{"compound": "InCuO", "space_group": "P4322", "system": "at 1.5 GPa", "method": "PBEsol", "atomic volume [Å^3/atom]": 17.3}
{"compound": "MnZnTe2", "space_group": "R3m, rhombohedral", "method": "PBEsol", "remark": "not the ground state", "atomic volume [Å^3/atom]": 29.2}
{"compound": "ScBN2", "space_group": "R3m", "method": "PBEsol", "hole effective mass (harmonic mean over directions) [mₑ]": 2.571}
{"compound": "germanium monosulfide", "system": "2D sheet", "method": "r2SCAN", "electron affinity χ [eV]": 3.17}